Computed values

DFT (r2SCAN) gives Fe2Rh3Pt4 (space group #12) an electrons per atom (filled shells, Fe 3d) of 6.4, a band centre from the Fermi level (filled shells, Fe 3d) of -3.84 eV, an electrons per atom (filled shells, Rh 4d) of 8.3, a band centre from the Fermi level (filled shells, Rh 4d) of -2.81 eV, an electrons per atom (filled shells, Pt 5d) of 8.9 and a band centre from the Fermi level (filled shells, Pt 5d) of -3.82 eV.
DFT (r2SCAN) predicts that K3YSb2O6 (space group P-3m1) has an electron mass (in the ab plane) of 0.72 m_e and an electron mass (along c) of 1.1 m_e.
DFT (r2SCAN) gives Sr5Au2 (space group #15) a mean Bader charge (Sr) of 1.01 e and a mean Bader charge (Au) of -2.52 e.
r²SCAN+rVV10 predicts that La8Sb3PTe4 (space group R-3m) has a field gradient Vzz (Sb) of 1.42 ×10²¹ V/m², a field gradient's asymmetry (Sb) of 0.28, a quadrupole coupling size (Sb) of 18.6 MHz, a highest NQR line (Sb) of 5.51 MHz, a field gradient Vzz (P) of 0.41 ×10²¹ V/m² and a field gradient's asymmetry (P) of 0.00.
r²SCAN+U predicts that NiCr3P6Te2O24 (space group P1) has a hole mass (at 19° from the normal to the ab plane) of 14 m_e and a hole mass (at 8° from [1−10]) of 39 m_e.
DFT (r2SCAN) gives Gd6Al2SiS14 (space group #143) a field gradient Vzz (Si) of -0.40 ×10²¹ V/m² and a field gradient's asymmetry (Si) of 0.00.
r²SCAN shifted to the HSE06 gap + SOC gives PbSe (space group I4/mmm) a refractive index at 589 nm (across c) of 5.33 and a refractive index at 589 nm (along c) of 3.75. Experimentally, PbSe (NaCl-type, Fm-3m) has a refractive index of 4.54 (at 6000 nm).
DFT (r2SCAN) predicts that CaSc2Cu9 (space group #166) has a unscreened plasma energy of free electrons of 4.39 eV, a least unscreened plasma energy over polarisations of 4.28 eV, a lowest plasmon of 9.64 eV, a plasmonic quality −ε1/ε2 at 633 nm of 0.89, a sunlight absorbed by an opaque piece of 30 % and a daylight through a 10 nm film of 36 %.
r²SCAN+rVV10 predicts that SnBiAs2 (space group #166) has a bulk modulus of 73 GPa.
DFT (r2SCAN) gives La3Rh2Ir (space group C2/m) an absorption of a small sphere in water (400 to 700 nm) of 11 μm²/μm³ and an absorption of a small sphere in water (700 to 1350 nm) of 5.6 μm²/μm³.
r²SCAN+rVV10 predicts that Cs2KAgO2 (space group #58) has a computed least direct gap of 2.40 eV.
DFT (r2SCAN) gives Sr2MgAl2 (space group #71) a plasma frequency of 3.73 eV, a rms Fermi velocity of 5.40 ×10⁵ m/s, a resistivity times mean free path of 20.5 ×10⁻¹⁶ Ω m², a lowest plasma frequency of 2.32 eV, a highest plasma frequency of 4.54 eV and a resistivity times mean free path along best axis of 14.6 ×10⁻¹⁶ Ω m².
DFT (r2SCAN) gives TaCrNi14 (space group #123) a states at the Fermi level of 1.20 per eV per atom.
DFT (r2SCAN) predicts that Ge2ON2 (space group Cmc21) has a bulk over shear modulus of 0.78, a longitudinal sound speed of 5.23 km/s, a transverse sound speed of 3.60 km/s, a mean sound speed of 3.92 km/s, a Debye temperature of 495 K and a minimum lattice thermal conductivity of 1.2 W/(m K).
r²SCAN shifted to the HSE06 gap + SOC predicts that LaNiI (space group #164) has a computed onset above band gap of 0.10 eV, an onset of direct absorption at 10 per μm of 0.51 eV, a direct absorption at 589 nm of 28 per μm and an efficiency of an ideal solar cell 0.5 μm thick by direct absorption of 5.9 %.
DFT (r2SCAN) predicts that Ti3Al (trititanium aluminide) (space group #223) has a nearest neighbours (Ti–Ti) of 2.56 Å and a nearest neighbours (Ti–Al) of 2.86 Å.
r²SCAN+rVV10 shifted to the HSE06 gap predicts that Cd(NH3)2I2 (space group #12) has a refractive index at long wavelengths of 1.89, an electronic permittivity of 3.59, a refractive index at 589 nm of 1.95, a birefringence at long wavelengths of 0.110, a birefringence at 589 nm of 0.125 and a Abbe number of 24.
DFT (r2SCAN) predicts that BaAu3 (space group #47) has a states at Fermi level with spin-orbit coupling of 0.26 per eV per atom.
DFT (r2SCAN) predicts that BaSc2Pt9 (space group R-3m) has a formation energy of -0.79 eV/atom.
DFT (r2SCAN) predicts that W3Rh2Ir3 (space group Immm) has a computed band gap of 0.00 eV.
DFT (r2SCAN) predicts that Zr5Si (space group #65) has an absorption of a small sphere in water (400 to 700 nm) of 14 μm²/μm³ and an absorption of a small sphere in water (700 to 1350 nm) of 4.5 μm²/μm³.
DFT (r2SCAN) gives Li4CrTi3S8 (space group #8) a mean Bader charge (Li) of 0.90 e, a mean Bader charge (Cr) of 1.42 e, a mean Bader charge (Ti) of 1.72 e and a mean Bader charge (S) of -1.28 e.
DFT (r2SCAN) predicts that Sc5Ru4Au (space group #123) has a resistivity times mean free path along worst axis of 14.2 ×10⁻¹⁶ Ω m².
r²SCAN+rVV10 shifted to the HSE06 gap gives KIBr (space group #139) a refractive index at long wavelengths of 2.06, an electronic permittivity of 4.24, a refractive index at 589 nm of 2.29, a birefringence at long wavelengths of 1.011, a birefringence at 589 nm of 1.456 and an onset of direct absorption at 1 per μm of 3.03 eV.